Simulation summary

initially bare Si(100), with buckled dimers (p(2×2)), then modified (added HCl: 6.8 per nm²), recoil ejection of SiCl3 from the surface, kick along the outward normal to the group SiCl3 as a whole, which has 1 Si-Si bond to the surface and whose Si lies 1.03 Å below the highest atom, 1.18 nm² cell at 0 K by RPBE on r2SCAN geometries (remark: the same calculation in r2SCAN missed its lab check on differences between elements' cohesive energies) → unrelaxed removal energy of neutral SiCl$_3$ (all atoms fixed) 2.37 eV